Calculated properties

crystal	space group	system	theory	remark	formation energy [eV]
Sc₇Ge₂Te₂	Imm2	neutral Te vacancy (V(Te)) (7-fold site), 33-atom supercell, referenced to the pure elements	r2SCAN+SOC	doubtful: it includes the strain energy of another functional's geometry	3.87
Al₅P₄As	Cm	neutral Al vacancy (V(Al)) (site 1 of 5), 50-atom supercell, referenced to the pure elements	vdW-DF2	doubtful: it includes the strain energy of another functional's geometry	4.17
In₄Se₃S	Pm	neutral S vacancy (V(S)), 32-atom supercell, referenced to the pure elements	r2SCAN+rVV10	doubtful: it includes the strain energy of another functional's geometry	2.81
SrCaPt	F-43m	neutral Ca antisite on the Sr site (Ca(Sr)), 48-atom supercell, referenced to the pure elements	GGA-PBEsol	-	-0.19